r²SCAN on r²SCAN+rVV10 geometries predicts that a free-standing (001) film of 6 cation layers cut from polar orthorhombic (Pca21) ZrO2 (polar axis c, with 1 × (3 O replaced by 2 N) on each face per 27 Å² cell, faces named by its polarization as cut) (remark: not checked against measurements; the film left that phase as it relaxed, and what it became depends on the search; rough, as the bare film leaves this phase) has an energy change from the bare film (per 3 O replaced by 2 N, taking up NH3 and giving off H2O, negative if favorable) of 5.382 eV.
r²SCAN on r²SCAN+rVV10 geometries predicts that a freestanding (001)-oriented Hf0.5Zr0.5O2 thin film 6 cation layers thick, cut from the ferroelectric orthorhombic Pca2_1 phase ([001] polar axis, Hf and Zr on alternating atomic planes, coverage per 26 Å² of 1 NH2⁻ (positive face) and 1 H⁺ (negative face)) (remark: not checked against measurements; rough, as the bare film leaves this phase) has an energy change from the bare film (per pair of charges put on the faces, taking up NH3, negative if favorable) of -0.447 eV.
PBEsol on r²SCAN+rVV10 geometries predicts that a freestanding (001)-oriented HfO2 thin film 6 cation layers thick, cut from the ferroelectric orthorhombic Pca2_1 phase (c-axis polarization, 26 Å² cell, 1 H2O added to each surface, 1 H⁺ relocated from the positively poled to the negatively poled surface) (remark: not checked against measurements; rough, as the bare film leaves this phase) has an energy change from the bare film (per cell, taking up H2O, negative if favorable) of -2.649 eV.